First-principles data

an As dangling bond (backed by one Al, one Ga and one In) near the interface of Al2O3 on As-terminated In0.5Ga0.5As(001), 1.0 Å into the In0.5Ga0.5As from interface 2, the lower As-terminated (001) face of In0.5Ga0.5As against Al2O3, total charge 0, reaction: As-H + HF → As-F + H2 by HSE06 (remark: one path at one site in one model; an end point may not be fully relaxed; the path dips below its start; not checked against measurements) -> reaction energy (final less initial state) 0.94 eV
reaction FeCl(CO)$_{4}$(g) + e⁻ → FeCl(CO)$_{3}$(g) + CO⁺(g) + 2e⁻ by ωB97M-V//ωB97X-D3(BJ) (remark: not checked against measurements; a ground state's spin is unsure) -> thermochemical threshold energy at 0 K 15.07 eV